Calculated properties

Task: estimate the PET-OMAD-S (machine-learned potential) result for Cu4HfY (P4/mmm).
Answer: average volume per atom 15.7 Å³ per atom

Q: What does r²SCAN+SOC give for OII-HfO2 (-1.2% biaxial strain in the (001) plane)?
A: The calculated bandgap energy is 3.90 eV.
In experiments on unstrained HfO2 (amorphous), the band gap is 5.7 eV (electron energy loss spectroscopy).

Q: What does PBEsol give for ordered TaGe0.5Si1.5 (P4/nmm) (remark: without LO-TO splitting)?
A: The ω_max(Γ) is 339 1/cm.

Task: estimate the PBEsol result for ZrYN2 (R-3m) (remark: without LO-TO splitting).
Answer: ω_max(Γ) 546 1/cm